First-principles data

Formula  Symmetry  Case  Theory  Remark  Result
Pb4H6Cl10Si4  P-1  -  r2SCAN+D3(BJ)  doubtful  harmonic average of the effective mass of holes over crystal directions 5.241 m₀
Ge3SeTe2  I4/mmm  -  WC  -  ΔE_f -0.1 eV per atom
Mo3IrN  Pm-3m  -  PET-OMat-S (machine-learned potential)  -  mean atomic volume 14 Å^3/atom
Ag2CuSn2  I4mm  -  vdW-DF-C09  doubtful: it includes the strain energy of another functional's geometry  ΔE_f 0.1 eV per atom
Al2S3  Imm2  -  GGA-PBEsol  -  harmonic average of the effective mass of holes over crystal directions 1.067 m₀
Hf8FeCoZn2  I4/mmm  -  GGA-PBEsol  -  speed of sound (shear waves, polycrystal) 2.154 km s⁻¹; θ_D from elastic constants 273.4 K
Hf5Os4Co  P4/mmm  ε_biax = -1.5% in the (001) plane  GGA-PBEsol  -  mean atomic volume 16 Å^3/atom
monoclinic Cu2GeS3  -  -  r²SCAN  -  strong optical absorption onset E_onset at 10 μm⁻¹ 1.256 eV; reflectivity at 589 nm 29.60 %; n at 589 nm 3.027; extinction coefficient at 589 nm 0.992; n at 193 nm 2.277; extinction coefficient at 193 nm 1.493
Cr3Al4  I4/mmm  -  GGA-PBEsol  -  N(E) within ~0.2 eV of E_F 0.485 states/eV per atom; spin polarization near the Fermi level -15.06 %; maximum atom-resolved spin moment 1.843 Bohr magnetons; magnetocrystalline anisotropy K per atom (K > 0 for an easy axis) 0.023 meV per atom; magnetocrystalline anisotropy constant K (K > 0 for an easy axis) 0.275 MJ/m³; orbital part of the moment on the most strongly magnetic element 0.001 Bohr magnetons
V2PdCu  P4/mmm  +4.5% shear deformation between [001] and [110]  mBEEF  -  N(E) within ~0.2 eV of E_F 0.812 states/eV per atom; Fermi-surface average of v_F 3.342 10⁵ m/s; E_strained − E_unstrained 10.10 meV per atom; shear stress σ_s 5.491 GPa
CuAu-I-type PtMn  -  -  GGA-PBEsol  -  density ρ 14.94 g cm⁻³; average nearest-neighbor distance 2.679 Å; minimum first-shell coordination distance d_min of Pt 2.679 Å; maximum first-shell bond length around platinum 2.742 Å
Ti5Mo3C2N2  C2  -  optB88-vdW  doubtful: it includes the strain energy of another functional's geometry  ΔE_f -0.9 eV per atom